Computed values

At the HSE06 level, Ti2O (Pnnm) shows an average DOS within approximately ±0.2 eV of the Fermi level of 0.231 states/eV per atom.
According to MS0, the titanium zirconium germanide TiZrGe (No. 129) (remark: doubtful: the average over energy may be far from the value at the Fermi level itself, and can even change the other way) has an average DOS within approximately ±0.2 eV of the Fermi level of 0.759 states/eV per atom.
According to r2SCAN, the Nb-Co-Ir compound Nb₄Co₃Ir (No. 139) ([110] axis strained uniaxially by -1.5%) has an average DOS within approximately ±0.2 eV of the Fermi level of 0.939 states/eV per atom, a strain energy per atom of 0.813 meV per atom and an axial stress under uniaxial loading (tensile positive) of -1.133 GPa.
At the HSE06+D3(BJ) level, Nb1 S3 Te1 V1 (No. 156) shows an average DOS within approximately ±0.2 eV of the Fermi level of 0.286 states/eV per atom, a spin polarization around the Fermi energy of 68.25 % and a highest spin magnetic moment among all atomic sites of 1.024 μ_B.
According to HISS, the V-In compound V₂In (No. 139) ([001] axis strained uniaxially by +1.5%) has an average DOS within approximately ±0.2 eV of the Fermi level of 0.390 states/eV per atom, an average Fermi velocity of 6.157 10⁵ m/s, a strain energy per atom of 1.889 meV per atom and an axial stress under uniaxial loading (tensile positive) of 2.456 GPa.
At the PBEsol level, ordered YFe₂Si₁.₅Ge₀.₅ (No. 38) (under biaxial strain of +1.2% in the (001) plane) shows an average DOS within approximately ±0.2 eV of the Fermi level of 0.875 states/eV per atom, a strain energy per atom of 2.940 meV per atom and a ⟨σ_∥⟩ (tension positive) of 2.900 GPa.
According to r²SCAN+rVV10, the Ir-In-Al compound Ir₃InAl₂ (No. 123) (fixed Ni₃InAl₂ cell) has an average DOS within approximately ±0.2 eV of the Fermi level of 0.218 states/eV per atom.
According to r2SCAN, Heusler TiCu₂In (No. 225) has an average DOS within approximately ±0.2 eV of the Fermi level of 0.457 states/eV per atom, an average Fermi velocity of 4.695 10⁵ m/s, a ħω_p (directional average) of 4.484 eV and a (ρλ)_avg over directions of 12.34 10⁻¹⁶ Ω m².
At the PBEsol level, the hafnium titanium nitride Hf₂TiN₂ (No. 166) (+1.12% shear deformation between [0001] and [11̄00]) (remark: doubtful: the average over energy may be far from the value at the Fermi level itself, and can even change the other way) shows an average DOS within approximately ±0.2 eV of the Fermi level of 0.527 states/eV per atom.
According to PBEsol, the Sr-Sc-Ag compound SrScAg₅ (No. 119) has an average DOS within approximately ±0.2 eV of the Fermi level of 0.551 states/eV per atom, a Voigt–Reuss–Hill shear modulus of 24.09 GPa, a VRH Young's modulus of 65.27 GPa, a c11 of 114.7 GPa, a c12 of 65.93 GPa and a c13 of 44.58 GPa.
At the HSE06 level, the Cu-Pt-Al compound CuPt₄Al₅ (No. 83) shows an average DOS within approximately ±0.2 eV of the Fermi level of 0.266 states/eV per atom.
At the r²SCAN+rVV10 level, the niobium ruthenium silicide NbRuSi (No. 187) (+3% (101̄0) biaxial strain, out-of-plane dimension fixed) shows an average DOS within approximately ±0.2 eV of the Fermi level of 0.540 states/eV per atom, an average Fermi velocity of 5.215 10⁵ m/s, a strain energy per atom of 40.24 meV per atom and a ⟨σ_∥⟩ (tension positive) of 13.57 GPa.
At the HSE06 level, ordered VW₀.₅Mo₀.₅ (No. 225) (pressure: 1.5 GPa) shows an average DOS within approximately ±0.2 eV of the Fermi level of 0.633 states/eV per atom and an average Fermi velocity of 7.062 10⁵ m/s.
At the HSE06 level, the zinc lanthanum nickel arsenide ZnLaNi₂As₂ (No. 164) (fixed MgLaNi₂As₂ cell) shows an average DOS within approximately ±0.2 eV of the Fermi level of 0.438 states/eV per atom.
According to r²SCAN+rVV10, the Ca-Pt-Sn compound CaPtSn (No. 129) has an average DOS within approximately ±0.2 eV of the Fermi level of 0.556 states/eV per atom.
At the HISS level, ZrMoSe3Te (P3m1) shows an average DOS within approximately ±0.2 eV of the Fermi level of 0.157 states/eV per atom.
At the PBEsol level, the Sc-Pd-Ag compound ScPdAg (No. 63) (+3% shear deformation between [010] and [100]) shows an average DOS within approximately ±0.2 eV of the Fermi level of 0.482 states/eV per atom, a strain energy per atom of 3.019 meV per atom and a shear stress τ of 1.912 GPa.
At the WC level, the Ca-Mg-Zn-Al compound CaMgZnAl (No. 216) (pressure: 1.5 GPa) shows an average DOS within approximately ±0.2 eV of the Fermi level of 0.306 states/eV per atom and an average Fermi velocity of 9.200 10⁵ m/s.
At the r2SCAN level, Y2LaInO (P4/mmm) shows an average DOS within approximately ±0.2 eV of the Fermi level of 0.630 states/eV per atom, a ħω_p (directional average) of 3.841 eV, a ħω_p,ab of 3.810 eV, a Drude plasma energy ħω_p along the c axis of 3.901 eV, a (ρλ)_avg over directions of 15.89 10⁻¹⁶ Ω m² and a basal-plane ρλ of 15.98 10⁻¹⁶ Ω m².
According to AM05, the zirconium zinc carbide Zr₂ZnC (No. 194) has an average DOS within approximately ±0.2 eV of the Fermi level of 0.782 states/eV per atom.
According to SCAN+rVV10, the zirconium oxide Zr₂O (No. 58) has an average DOS within approximately ±0.2 eV of the Fermi level of 0.416 states/eV per atom.
According to r²SCAN+D3(BJ)+SOC, the zirconium tantalum carbide Zr₃TaC (No. 221) (fixed Ti₃TaC cell) has an average DOS within approximately ±0.2 eV of the Fermi level of 0.646 states/eV per atom.
According to MS0, BaSrMg2 (P4/mmm) has an average DOS within approximately ±0.2 eV of the Fermi level of 0.900 states/eV per atom and an average Fermi velocity of 4.097 10⁵ m/s.
At the r²SCAN+SOC level, CaPdAlSi2 (I-4m2) (+1.2% biaxial strain in the (100) plane) shows an average DOS within approximately ±0.2 eV of the Fermi level of 0.208 states/eV per atom, a strain energy per atom of 3.273 meV per atom and a ⟨σ_∥⟩ (tension positive) of 2.437 GPa.
At the r²SCAN+D3(BJ) level, MoP₂ (molybdenum diphosphide) (No. 12) (under biaxial strain of -1.5% in the (001) plane) shows an average DOS within approximately ±0.2 eV of the Fermi level of 0.184 states/eV per atom, a strain energy per atom of 7.748 meV per atom and a ⟨σ_∥⟩ (tension positive) of -6.040 GPa.
According to WC, the yttrium silver arsenide YAgAs (No. 194) has an average DOS within approximately ±0.2 eV of the Fermi level of 0.577 states/eV per atom.
According to r2SCAN, the Y-Ti-Al compound YTiAl₄ (No. 216) (fixed YScAl₄ cell) has an average DOS within approximately ±0.2 eV of the Fermi level of 0.476 states/eV per atom, a ħω_p (directional average) of 2.572 eV and a (ρλ)_avg over directions of 26.57 10⁻¹⁶ Ω m².
At the r²SCAN+D4 level, ordered Ga₀.₅Al₀.₅O (No. 166) ([11̄00] axis strained uniaxially by -2.4%) shows an average DOS within approximately ±0.2 eV of the Fermi level of 0.008 states/eV per atom.
At the PBEsol level, C3 Ge2 Pb1 Si4 (No. 8) shows an average DOS within approximately ±0.2 eV of the Fermi level of 0.112 states/eV per atom.
According to BEEF-vdW, the Ba-La-Pt compound BaLa₂Pt (No. 160) has an average DOS within approximately ±0.2 eV of the Fermi level of 1.450 states/eV per atom and an average Fermi velocity of 1.667 10⁵ m/s.
According to rSCAN, Ti2Si (I4/mcm) has an average DOS within approximately ±0.2 eV of the Fermi level of 0.439 states/eV per atom.
At the LDA level, WN (Pm-3m) (-1% biaxial strain in the (001) plane) shows an average DOS within approximately ±0.2 eV of the Fermi level of 0.290 states/eV per atom, a strain energy per atom of 7.654 meV per atom and a ⟨σ_∥⟩ (tension positive) of -10.79 GPa.